Task: estimate the DFT (r2SCAN) result for Zr5S8 (R-3m).
Answer: calculated band gap 0.00 eV